Calculated properties

Formula; Space group; System; Method; Remark; Result
β-AuSe; C2/m; (010) surface, 5.6 Å film; DFT-PBEsol; -; "⟨d_NN⟩ 2.461 Å; slab thickness between the outermost nuclei 4.193 Å; shortest nearest-neighbor distance 2.404 Å"
BiAsAl2O6; Pm; -; DFT-PBE; -; ΔH_mix relative to BiAlO₃ (R3m) and AsAlO₃ (R3m) 11.60 meV per atom
(110) chalcopyrite CuAlSe₂ surface; -; 4.0 Å thick film; PET-OMAD-S (machine-learned potential); -; surface energy 0.4 J/m²
(100) InGaAlAs₃ surface; No. 44; 4.2 Å thick film; DFT-PBE; -; surface energy 0.5 J/m²
TaVO5; P21/m; (010) surface, 5.6 Å film; DFT-PBEsol; -; electron affinity χ 4.9 eV
NbBiCl; P3m1; sheet, 3 layers; PBE+D3(BJ); -; work function φ 3.7 eV
In5N4As; Imm2; (100) surface, 3.7 Å film; DFT-r2SCAN; doubtful: it includes the strain energy of another functional's geometry; surface energy 0.8 J/m²
Ti₄CN₃; No. 221; -; AM05; -; volume 9 Å^3/atom